Simulation summary

formula  case  functional  remark  shortest bond from adsorbate O to surface Ga [Å]  shortest hydrogen bond (O-H···Cl, from the adsorbate's H to the acceptor) [Å]  largest change in C-O bond length on adsorption [Å]  largest change in O-H bond length on adsorption [Å]  largest change in C-H bond length on adsorption [Å]
EtOH adsorbed on GaN(0001), with three Cl for every four top Ga atoms  intact molecule, surface coverage 0.95 nm^-2  r2SCAN+rVV10  the slab has an unscreened polarization field; a bond of the surface opens  1.94  1.93  0.059  0.040  -0.014